{"formula": "Cr2IrB2", "sg": "Pnnm", "case": "(010) surface, ending in B over Ir", "xc": "r2SCAN", "tensile surface stress averaged over directions [N/m]": 2.2}
{"formula": "T2-Al2C2Mg", "sg": "No. 164", "case": "(0001)-oriented surface, outermost layer Al, subsurface C", "xc": "r2SCAN", "tensile surface stress averaged over directions [N/m]": 3.7}
{"formula": "KPS4Sr", "sg": "No. 62", "case": "(210)-oriented surface, outermost layer K, subsurface S", "xc": "r2SCAN+rVV10", "tensile surface stress averaged over directions [N/m]": 0.1}
{"formula": "Cu4KS3", "sg": "No. 123", "case": "(102)-oriented surface, outermost layer Cu, subsurface Cu and S", "xc": "r2SCAN", "tensile surface stress averaged over directions [N/m]": 0.0}
{"formula": "MoCr2C", "sg": "Cmcm", "case": "(010) surface, ending in C over 2 Cr", "xc": "r2SCAN", "tensile surface stress averaged over directions [N/m]": 3.1}
{"formula": "ramsdellite TiO2", "sg": "Pnma", "case": "(100) surface, ending in O over Ti", "xc": "r2SCAN", "tensile surface stress averaged over directions [N/m]": 0.7}
{"formula": "AlB2-type magnesium diboride", "case": "(0001)-oriented surface, outermost layer a half layer of Mg, subsurface 2 B", "xc": "r2SCAN", "tensile surface stress averaged over directions [N/m]": 0.8}
{"formula": "ordered W0.75Mo0.25", "sg": "No. 71", "case": "(011)-oriented surface, outermost layer a half layer of Mo, subsurface W", "xc": "r2SCAN", "tensile surface stress averaged over directions [N/m]": 3.9}
{"formula": "sudburyite (PdSb)", "sg": "P63/mmc", "case": "(10-11) surface, ending in half a plane of Pd over Sb", "xc": "r2SCAN", "tensile surface stress averaged over directions [N/m]": 0.1}
{"formula": "CaMg2Rh", "sg": "No. 62", "case": "(100)-oriented surface, outermost layer Ca, subsurface Rh", "xc": "r2SCAN", "tensile surface stress averaged over directions [N/m]": 0.4}
{"formula": "BCo6Ti2", "sg": "No. 225", "case": "(111)-oriented surface, outermost layer TiCo3, subsurface B", "xc": "r2SCAN", "tensile surface stress averaged over directions [N/m]": 1.4}
{"formula": "P15Sr", "sg": "No. 2", "case": "(1-10)-oriented surface, outermost layer P, subsurface 2 P (out of 5 P), 2 P, P, 3 P (out of 5 P) and 3 P", "xc": "r2SCAN+rVV10", "tensile surface stress averaged over directions [N/m]": 0.0}